| Formula | Space group | Case | Method | Remark | Result |
|---|---|---|---|---|---|
| BaCaCuBiO₅ | P4mm | neutral calcium antisite on the barium site, 36-atom simulation cell, with respect to the elemental phases | r²SCAN+rVV10 | - | formation energy 0.4 eV |
| ZrTi2VN4 | R-3m | - | MACE-MPA-0 (machine-learned potential) | - | frequency of the lowest Γ-point optical mode (negative values denote imaginary frequencies) 101.1 cm-1 |
| IrIn3 | Pnma | (100) surface, 3.7 Å film | HSEsol | doubtful: it includes the strain energy of another functional's geometry | surface formation energy 0.9 J m⁻² |
| Hf2S3Te | - | sheet | HISS | - | conduction band minimum below the vacuum level 4.8 eV |
| CdGeBr4 | C2/m | - | r²SCAN+rVV10 | - | calculated smallest valence-to-conduction band gap at the same k-point 3.017 eV |
| ZrSn₂Se₆ | R3̄ | free-standing 2D crystal, thickness 1 layer | HSE06+D3 | - | cleavage energy 0.2 J m⁻² |
| Pt2Al3 | P-3m1 | Mg substituting for Pt, 1 in 18 | SCAN | doubtful: it includes the strain energy of another functional's geometry | substitution energy 3.7 eV |
| Ti₆CoCu(100) surface | I4/mmm | 6.3-Å-thick slab | PET-OMat-S (machine-learned potential) | - | surface formation energy 1.6 J m⁻² |
| Ga5N3As2 | C2 | - | HSE06 | - | lattice parameter along the a axis 10.95 Å; b 4.961 Å; c-axis length 7.780 Å; density 5.936 g/cm3; nearest-neighbor distance averaged over all atoms 2.066 Å; ∠(a, c) of the conventional cell 134.3 degrees |
| RbAgZnSe₂ | C2/m | - | r2SCAN | - | lattice parameter along the a axis 6.034 Å; b 13.98 Å; c-axis length 6.640 Å |
| A15 Ti₃Pt | - | molybdenum substitutional on platinum, 1 in every 8 substituted | LDA | - | density of states within about 0.4 eV of the Fermi energy 1.315 states/eV per atom |
| MgHfN₂ | I4₁/amd | calcium substitutional on magnesium, with 10% calcium | PBEsol | - | calculated largest spacing between adjacent energy levels near the Fermi level 0.598 eV; calculated gap between the highest occupied and lowest unoccupied levels 0.598 eV |
| ZrFe6P4 | P-6m2 | neutral Fe vacancy (4-fold site), 33-atom cell | WC | - | density of states within about 0.4 eV of the Fermi energy 0.777 states/eV per atom |
| TlCdSbCl₆(112̄0) surface | P312 | 13.7-Å-thick slab | PBEsol | - | valence band maximum below the vacuum level 6.6 eV |
| BaAlAsPO₈ | P3m1 | - | MACE-MPA-0 (machine-learned potential) | - | GH 36.10 GPa; Young's modulus (Voigt–Reuss–Hill average) 93.03 GPa; highest zone-center phonon frequency of the computed cell 948.8 cm-1; Hill-averaged Poisson ratio 0.288; polycrystalline P-wave velocity 5.724 km s⁻¹; polycrystalline shear wave velocity 3.121 km s⁻¹ |
| KBa₃Ru₂O₉ | P3̄m1 | carbon substitutional on oxygen (5-fold site), 1 in every 18 substituted | HSE06 | not the ground state | density of states within about 0.4 eV of the Fermi energy 0.115 states/eV per atom; spin polarisation in the vicinity of the Fermi level 92.94 %; total spin moment per cell 8 μ_B; largest on-site spin moment 1.549 μ_B |
| Sr5AgZn4 | P4/mmm | (101) surface, 3.7 Å film | r2SCAN | - | work function 2.9 eV |
| ordered W₀.₇₅Mo₁.₂₅N | Pmm2 | neutral tungsten vacancy (site 1 of 3), 24-atom simulation cell, with respect to the elemental phases | r2SCAN | - | formation energy 0.6 eV |
| Ti₆In₂Se | Fm3̄m | - | MACE-MPA-0+D3(BJ) (machine-learned potential) | - | E_form -0.3 eV atom⁻¹ |
| Ni₂AuZn | - | slab model of the (100) surface, thickness: approx. 8 Å, indexing: ordered cell | PBEsol | - | density of states within about 0.2 eV of the Fermi energy 1.062 states/eV per atom |
| LaVO₄ | I4₁/a | - | r²SCAN+D3(BJ)-ATM | - | E_form -3.3 eV atom⁻¹ |
| Ba2TiMnSe6 | P-3m1 | (10-10) surface, 12.0 Å film | PBEsol | not the ground state | surface formation energy 0.3 J m⁻² |
| La2WMoC3 | Cm | B substituting for C (next to 1 Mo and 1 W), 6.67% B | r²SCAN+SOC | - | density of states within about 0.4 eV of the Fermi energy 0.470 states/eV per atom |
| CaMgIn | Pnma | (001) surface, 8.7 Å film | HSE06 | doubtful: it includes the strain energy of another functional's geometry | surface formation energy 0.8 J m⁻² |